Computed values

* a Si dangling bond (backed by three O) with As in place of the Si near the interface of SiO2 on the polar faces of 4H-SiC, 4.6 Å into the amorphous SiO2 from interface 1, the Si face, (0001), of 4H-SiC against SiO2: HSE06 hybrid DFT (remark: one site in one model; shallow levels aren't counted) stable charge state across the 4H-SiC band gap 0.00 e